DFT results

orthorhombic Ni5Zn(301) slab in Pmmn | r2SCAN | surface energy σ 2.01 J/m2
BaCuFeF6 in P212121 | r²SCAN+U | formation energy -2.86 eV/atom
monoclinic Cs2O7SrTe2 in Cm | a learned potential, on a structure that the potential relaxed and DFT didn't | volume of the MLFF-optimized structure without DFT optimization 20.33 Å³/atom | energy of formation ΔEf from a machine-learned interatomic potential at the geometry optimized with that potential rather than DFT -1.806 eV/atom | ΔE_MLIP vs. competing phases (MLIP-relaxed, not DFT-relaxed) 62 meV atom⁻¹
monoclinic BiIrO3 in Cc | r²SCAN+rVV10 | formation energy -1.03 eV/atom